DFT results

## 2H-WSSe (P6_3mc, no. 186), nanosheet, 2L
PET-OMAD-S+D3(BJ) (machine-learned potential) results
cleavage energy: 0.98 J/m²

## CsI3 (Pnma, no. 62), (010) face, 13.6 Å thick
SCAN results
ionization energy: 5.89 eV

## HfZr2TiO8 (Cmm2, no. 35), neutral Ti-on-Zr antisite defect (site 1 of 2), 24-atom supercell
HSE06 results
calculated widest gap near the Fermi level: 4.020 eV
calculated gap between filled and empty levels: 4.020 eV

## MoSiC2 (R3m, no. 160)
PET-OMAD-S (machine-learned potential) results
formation energy: 0.25 eV per atom

## BaSrTe2O6 (Pm, no. 6)
LDA results
remark: doubtful
hole mass (harmonic mean over directions): 0.837 m_e

## YAuMg (P-62m, no. 189)
r²SCAN results
calculated band gap: 0.00 eV

## Cu3Au-type Ni3In, (111) face, 6.5 Å thick
RPBE results
density of states within about 0.2 eV of the Fermi level: 1.183 states/eV per atom
spin polarisation near the Fermi level: -59.71 %
largest spin moment on one atom: 0.418 μB

## Ba2As2Se5 (P2_1, no. 4), neutral As vacancy defect (site 1 of 4), 36-atom supercell
LDA results
remark: doubtful: the moment doesn't fit the electron count, so bands are partly filled on this k-mesh
net spin moment of the cell: 0.621 μB
largest spin moment on one atom: 0.143 μB